hydrogenated amorphous silicon carbide (SiC:H) with 42% H (modelled as Si40C44H60), reaction Si-CH3 + HBr → Si-Br + CH4 of one molecule with one Si-CH3 bond, at one 1.89 Å bond picked as typical, with the attacked Si bonded to 4 C, and the leaving C to 3 H and 1 Si at angles of 111°, 111° and 112° to the bond | rev-vdW-DF2 on r2SCAN+rVV10 geometries (remark: not checked against measurements; the glass is a bond-switching model) | ΔE(free molecule + empty glass → pre-reaction complex) 0.85 eV